DFT-PBEsol run on FeBiI [Pmn21], -2.25% uniaxial strain along [001] finished: mean density of states in a window of roughly ±0.2 eV centred on E_F = 0.837 states/eV per atom, near-E_F spin polarization = -48.21 %, maximum atom-resolved spin moment = 1.763 Bohr magnetons
PET-OMAD-S (machine-learned potential) run on BAlAsSb [R3m] finished: single-crystal elastic constant C44 = 33.51 GPa
TPSS run on MnCo3PtNi3 [P-4m2] finished: magnetic moment per atom = 1.25 μB/atom
HSEsol run on rhombohedral indium gallium oxide In3GaO6 [R3], (0001) in-plane biaxial strain of +2.4%, no out-of-plane cell relaxation finished: theoretical minimum direct band gap = 2.320 eV
DFT-PBEsol run on monoclinic SnGe2O6 [C2] finished: mean distance between the germanium site and the 4 closest atoms = 1.759 Å
BLYP run on orthorhombic intermetallic SrBi2 [Cmcm] (remark: without LO-TO splitting) finished: highest optical phonon frequency at Γ = 107 1/cm
PBE+U run on Mg5Eu6C [R-3c] finished: magnetic moment per atom = 3.68 μB/atom
DFT-PBEsol run on LiCuClBr [P3m1] finished: ΔE_f = -1.03 eV per atom
r2SCAN+D3(BJ) run on 2H-copper(I) gallium oxide, biaxially strained by +3% in the (0001) plane finished: electron effective mass = 0.50 mₑ
DFT (LDA) run on orthorhombic titanium tin oxide TiSnO4 [Pnc2] (remark: doubtful: it includes the strain energy of another functional's geometry) finished: ΔE_f = -2.69 eV per atom
RPBE run on monoclinic gallium aluminum nitride Ga3AlN4 [Pm], biaxially strained by -2% in the (001) plane finished: orientationally averaged effective hole mass (harmonic average) = 0.575 mₑ
DFT-PBEsol run on cubic intermetallic AgAl3 [Pm-3m] finished: mean atomic volume = 16.5 Å³/atom
DFT-r2SCAN run on orthorhombic tantalum sulfide Ta2S5 [Cmmm] finished: mean density of states in a window of roughly ±0.2 eV centred on E_F = 0.500 states/eV per atom
SevenNet-0+D3(BJ) (machine-learned potential) run on trigonal WSTe [P-3m1], biaxially strained by -2.25% in the (0001) plane (remark: without LO-TO splitting) finished: highest optical phonon frequency at Γ = 376 1/cm
PBE+D3(BJ) run on TaSn3Se8 [P2/m], -1% biaxial strain in the (010) plane finished: mean atomic volume = 24.7 Å³/atom
EAM (force field) run on trigonal intermetallic TaWAl10 [P312], uniaxial [11-20] strain of +2.4%, laterally clamped finished: energy difference ΔE with respect to the unstrained lattice = 2.504 meV atom⁻¹, σ (uniaxial, tension positive) = 1.430 GPa